A Ga atom (bonded to 4 O; 2.86 Å from the defect) at an O vacancy holding one H (charge +1; as H on metal; the missing O was bonded to 2 Ga and 1 Zn; nearest metals Ga at 1.7 Å, Zn at 2.0 Å, Ga at 2.9 Å, Zn at 3.1 Å and Ga at 3.4 Å) in non-crystalline Ga-Zn oxide of metal composition Ga:Zn = 1:5 was studied in r2SCAN (remark: such values missed their lab check; a learned potential made the glass), where its quadrupole coupling C_Q of ⁷¹Ga equals -18.3 MHz and its field-gradient asymmetry η equals 0.02.
Within HSE06 on r2SCAN geometries, a Ga atom (bonded to 4 O; 3.82 Å from the defect) at interstitial H (charge -1; as H on metal; nearest metals Ga at 1.6 Å, Zn at 1.8 Å, Ga at 2.8 Å, Ga at 2.9 Å and Ga at 3.0 Å) in amorphous phase of In-Ga-Zn-O with 1:4:1 cation stoichiometry (remark: such values missed their lab check; a learned potential made the glass; usually not the lowest form at this charge) is found to have a quadrupole coupling C_Q of ⁷¹Ga of 19.2 MHz.
Within HSE06 on r2SCAN geometries, a Ga atom (with a share of the trapped electrons; neighbours O at 1.87, 1.89 and 1.92 Å; nearest metal Zn at 2.31 Å; 4.15 Å from the defect) at interstitial H (charge -1; as a hydroxyl; nearest metals Zn at 2.2 Å, Zn at 2.5 Å, Ga at 2.5 Å, Ga at 2.7 Å and Ga at 2.7 Å) in amorphous Ga-Zn oxide (Ga:Zn = 2:1) (remark: such values missed their lab check; a learned potential made the glass; the structure isn't a minimum in HSE06; metals trap two of the electrons; includes a lasting rearrangement of the glass) is found to have a quadrupole coupling C_Q of ⁷¹Ga of -34.7 MHz and a field-gradient asymmetry η of 0.19.
A Ga atom (bonded to 5 O at 1.81 to 2.21 Å) in non-crystalline Ga-Zn oxide of metal composition Ga:Zn = 1:2 (melt-quench model no. 7, without defects) was studied in r2SCAN (remark: such values missed their lab check; a learned potential made the glass), where its quadrupole coupling C_Q of ⁷¹Ga equals 24.1 MHz and its field-gradient asymmetry η equals 0.22.
Within r2SCAN, a Ga atom (bonded to 4 O at 1.85 to 1.91 Å) in amorphous In-Ga-Zn oxide (In:Ga:Zn = 1:1:2) (defect-free, quenched sample 7) (remark: such values missed their lab check; a learned potential made the glass) is found to have a quadrupole coupling C_Q of ⁷¹Ga of 11.2 MHz and a field-gradient asymmetry η of 0.88.
A Ga atom (bonded to 3 O; to 4 O without the defect; 2.36 Å from the defect) at an O vacancy holding one H (charge +1; as H on metal; the missing O was bonded to 1 In and 2 Ga; nearest metals Ga at 1.9 Å, In at 2.1 Å, Ga at 2.4 Å, Zn at 2.8 Å and In at 3.6 Å) in amorphous phase of In-Ga-Zn-O with 1:2:1 cation stoichiometry was studied in LAK on r2SCAN geometries (remark: such values missed their lab check; a learned potential made the glass), where its quadrupole coupling C_Q of ⁷¹Ga equals 64.1 MHz.
Within r2SCAN, a Ga atom (bonded to 5 O; 3.50 Å from the defect) at an O vacancy holding one H (charge +1; as H on metal; the missing O was bonded to 2 In and 2 Ga; nearest metals Ga at 1.9 Å, In at 2.1 Å, In at 2.3 Å, Ga at 2.5 Å and Ga at 3.7 Å) in amorphous In-Ga oxide (In:Ga = 1:2) (remark: such values missed their lab check; a learned potential made the glass; the structure isn't a minimum in HSE06) is found to have a quadrupole coupling C_Q of ⁷¹Ga of -16.1 MHz and a field-gradient asymmetry η of 0.81.
Within r2SCAN, a Ga atom (bonded to 4 O at 1.80 to 1.89 Å) (the 3rd highest in coupling of 3 such) in non-crystalline Ga-Zn oxide of metal composition Ga:Zn = 5:1 (melt-quench model no. 5, without defects) (remark: such values missed their lab check; a learned potential made the glass) is found to have a quadrupole coupling C_Q of ⁷¹Ga of -30.8 MHz and a field-gradient asymmetry η of 0.34.